1. Ag2HgSnTe2S2 (space group C2), holes: r2SCAN + SOC (remark: The undoped crystal's own electrons and holes change the coefficient by 10 μV/K or more up to 10¹⁸ per cm³ at 300 K, up to 10¹⁹ at 600 K and up to 10²⁰ at 900 K, and the second set's often at heavier doping and lower temperature too. Those values, of which some even have their sign reversed, hang on the gap, and on giving electrons and holes the same relaxation time. r2SCAN usually makes a gap too narrow. HSE06 gives these bands a gap of 0.58 eV) Seebeck coefficient α for a doping density of 1e+18/cm³ at 900 K -96 μV/K, Seebeck coefficient α for a doping density of 1e+19/cm³ at 900 K -9 μV/K, Seebeck coefficient α for a doping density of 1e+20/cm³ at 900 K 283 μV/K, Seebeck coefficient α for a doping density of 1e+21/cm³ at 900 K 151 μV/K
2. NiFeSe4 (space group P2_1/c), at 600 K: DFT (r2SCAN) phonon thermal conductivity along the a axis 5.1 W/m-K, lattice thermal conductivity κl in the b direction 5.4 W/m-K, lattice thermal conductivity along [001] 5.5 W/m-K
3. BiS2 (space group C2/m), electrons as charge carriers: r2SCAN + SOC (remark: The undoped crystal's own electrons and holes change the coefficient by 10 μV/K or more up to 10¹⁸ per cm³ at 900 K, and the second set's often at heavier doping and lower temperature too. Those values hang on the gap, and on giving electrons and holes the same relaxation time. r2SCAN usually makes a gap too narrow. HSE06 gives these bands a gap of 1.47 eV) Seebeck coefficient α for a doping density of 1e+18/cm³ at 600 K -603 μV/K, Seebeck coefficient α for a doping density of 1e+19/cm³ at 600 K -405 μV/K, Seebeck coefficient α for a doping density of 1e+20/cm³ at 600 K -213 μV/K, Seebeck coefficient α for a doping density of 1e+21/cm³ at 600 K -58 μV/K
4. wurtzite BeTe, positive charge carriers (holes): r2SCAN + SOC Seebeck coefficient α for a doping density of 1e+18/cm³ at 900 K 573 μV/K, Seebeck coefficient α for a doping density of 1e+19/cm³ at 900 K 378 μV/K, Seebeck coefficient α for a doping density of 1e+20/cm³ at 900 K 201 μV/K, Seebeck coefficient α for a doping density of 1e+21/cm³ at 900 K 70 μV/K